Q: What does r2SCAN+U give for ferric titanate (Fe2TiO5) (Cmcm)?
A: The total magnetic moment per atom is 0.00 μB/atom.

Task: estimate the r2SCAN meta-GGA result for Ag1 Pd3 (I4/mmm) (remark: the magnetic order is undecided).
Answer: total magnetic moment per atom 0.18 μB/atom

Q: What does r2SCAN+rVV10 give for Ca6 Cd1 Mg2 (P42/mnm)?
A: The total magnetic moment per atom is 0.00 μB/atom.

Q: What does r2SCAN+rVV10 give for Mo4 O11 Y4 (Pbam)?
A: The total magnetic moment per atom is 0.00 μB/atom.

Q: What does r2SCAN meta-GGA give for Hf8 N7 (Fm-3m)?
A: The total magnetic moment per atom is 0.00 μB/atom.

Q: What does r2SCAN+rVV10 give for As2 K2 Sn1 (Ibam)?
A: The total magnetic moment per atom is 0.00 μB/atom.

Q: What does r2SCAN meta-GGA give for CdZn4Se5 (I-4)?
A: The total magnetic moment per atom is 0.00 μB/atom.

Task: estimate the r2SCAN meta-GGA result for Li2HfTeO6 (R3).
Answer: total magnetic moment per atom 0.00 μB/atom

Q: What does r2SCANh give for ordered Hf0.875Ti0.125SnO4 (Fmmm)?
A: The total magnetic moment per atom is 0.00 μB/atom.

Q: What does HSE06 hybrid DFT give for lanthanum hafnate (La2Hf2O7) (P21)?
A: The total magnetic moment per atom is 0.00 μB/atom.

Task: estimate the r2SCAN meta-GGA result for YRh3B2 (P6/mmm).
Answer: total magnetic moment per atom 0.00 μB/atom

Task: estimate the HSE06 hybrid DFT result for Ba2 O4 V1 (P21/c) (remark: the magnetic order is undecided).
Answer: total magnetic moment per atom 0.14 μB/atom

Q: What does r2SCAN meta-GGA give for LiMgPtAl (F-43m)?
A: The total magnetic moment per atom is 0.00 μB/atom.

Q: What does r2SCAN meta-GGA give for Mn1 O3 Zn1 (R3c)?
A: The total magnetic moment per atom is 0.00 μB/atom.

Q: What does r2SCAN meta-GGA give for Rh2O3(II)-type gallium(III) oxide?
A: The total magnetic moment per atom is 0.00 μB/atom.

Q: What does HSEsol give for Ca15 Mn1 Sb16 Sr8 (Cm)?
A: The total magnetic moment per atom is 0.12 μB/atom.

Q: What does r2SCAN meta-GGA give for Ba3 Ir1 O5 (P4/mmm) (remark: the magnetic order is undecided)?
A: The total magnetic moment per atom is 0.10 μB/atom.

Task: estimate the r2SCAN meta-GGA result for Cu2CdSnS4 (Pmn21).
Answer: total magnetic moment per atom 0.00 μB/atom

Q: What does r2SCAN meta-GGA give for Ba2 Br6 Cd1 (P21/c)?
A: The total magnetic moment per atom is 0.00 μB/atom.

Task: estimate the r2SCAN+rVV10 result for RhV2S4 (C2/m).
Answer: total magnetic moment per atom 0.00 μB/atom

Task: estimate the r2SCAN+rVV10 result for BaCuSe2 (P4/nmm).
Answer: total magnetic moment per atom 0.00 μB/atom

Task: estimate the r2SCAN+rVV10 result for Ca2Sn2As3P (C2).
Answer: total magnetic moment per atom 0.00 μB/atom

Task: estimate the r2SCAN meta-GGA result for C7 N1 Ti8 (Fm-3m).
Answer: total magnetic moment per atom 0.00 μB/atom

Task: estimate the r2SCAN meta-GGA result for O56 Sb1 V15 Zr8 (R3).
Answer: total magnetic moment per atom 0.00 μB/atom